Calculated properties

| Formula | Symmetry | System | Method | Remark | Enthalpy of formation [eV atom⁻¹] | measured |
|---|---|---|---|---|---|---|
| monoclinic CuAgHgSiS4 | Pc | - | optPBE-vdW | doubtful: it includes the strain energy of another functional's geometry | -0.43 | - |
| monoclinic Sc3Cd2InO8 | Cm | - | r²SCAN | - | -2.64 | - |
| tetragonal Na3CrO4 | I-42m | - | r2SCAN+rVV10 | doubtful: it includes the strain energy of another functional's geometry | -1.99 | - |
| orthorhombic Pb4CdTeS4 | Immm | - | HSE | - | -0.49 | - |
| orthorhombic BaZn2Si2O7 | Cmcm | - | GGA-PBEsol | - | -2.51 | - |
| rhombohedral Pd2AgSn4 | R-3m | - | r²SCAN | - | -0.27 | - |
| Ta5W3 | P4/mmm | - | GGA-PBEsol | - | -0.08 | - |
| orthorhombic ThTlAuS3 | Cmcm | - | r²SCAN | doubtful: it includes the strain energy of another functional's geometry | -1.27 | - |
| monoclinic HfTa2WC4 | Cm | - | r²SCAN | - | -0.64 | - |
| H2HgNBr | Pmma | - | DFT-LDA | doubtful: it includes the strain energy of another functional's geometry | -0.52 | - |
| monoclinic Ga5ScN6 | C2/m | - | PET-MAD-S 1.6 (machine-learned potential) | - | -0.55 | - |
| monoclinic BiSb3Se4Te2 | Cm | two-dimensional crystal, thickness 1 layer | PET-OMat-S+D3(BJ) (machine-learned potential) | - | -0.16 | - |
| tetragonal LaPt3B | P4mm | - | optB86b-vdW | - | -0.92 | - |
| rhombohedral ordered CdAl0.75Ga0.25AsS | R3m | - | GGA-PBEsol | - | -0.55 | - |
| rhombohedral ordered HgSi0.5Ge0.5O3 | R-3 | - | HSE | - | -1.25 | - |
| trigonal ordered Ba0.5Ca0.5AgAs | P-3m1 | - | PET-OMAD-S (machine-learned potential) | - | -0.77 | - |
| tetragonal V3Ag2 | I4/mmm | - | r²SCAN | - | 0.16 | - |
| orthorhombic Ba3OsRu2Rh3P6 | F222 | - | PET-MAD-S 1.6 (machine-learned potential) | - | -1.08 | - |
| BaPd2Ag4 | I4/mmm | - | SevenNet-l3i5 (machine-learned potential) | - | -0.20 | - |
| chalcopyrite cadmium silicon diphosphide | - | - | PET-OMAD-S (machine-learned potential) | - | -0.21 | formation enthalpy -108.8 kJ/mol |
| cubic TiIrZnGa | F-43m | - | MACE-MPA-0 (machine-learned potential) | - | -0.50 | - |
| monoclinic ordered In0.2Al0.8As0.2Sb0.6P0.2 | Cm | - | GGA-PBEsol | - | -0.20 | - |
| LaPdGaAl | R3m | - | DFT-LDA | doubtful: it includes the strain energy of another functional's geometry | -0.71 | - |
| monoclinic WMo2S3Te3 | Cm | two-dimensional crystal, thickness 1 layer | r2SCAN+rVV10 | - | -0.49 | - |